Calculated properties

1. Hf3Mo (Immm): DFT (r2SCAN) elastic stiffness C11 221 GPa, elastic stiffness C12 91.4 GPa, elastic stiffness C13 83.4 GPa, elastic stiffness C22 205 GPa, elastic stiffness C23 82.9 GPa, elastic stiffness C33 201 GPa
2. Nb3Fe8Cu (R3m): DFT (r2SCAN) elastic stiffness C11 283 GPa, elastic stiffness C12 105 GPa, elastic stiffness C13 82.2 GPa, elastic stiffness C33 303 GPa, elastic stiffness C44 85.0 GPa, elastic stiffness C14 -21.1 GPa
3. La4Al3Sn (Pmm2): DFT (r2SCAN) elastic stiffness C11 102 GPa, elastic stiffness C12 32.2 GPa, elastic stiffness C13 24.8 GPa, elastic stiffness C22 77.5 GPa, elastic stiffness C23 34.9 GPa, elastic stiffness C33 90.6 GPa
4. Ca10(PO4)6Te (P-3): DFT (r2SCAN) elastic stiffness C11 131 GPa, elastic stiffness C12 51.8 GPa, elastic stiffness C13 63.3 GPa, elastic stiffness C33 180 GPa, elastic stiffness C44 44.3 GPa, elastic stiffness C14 -0.3 GPa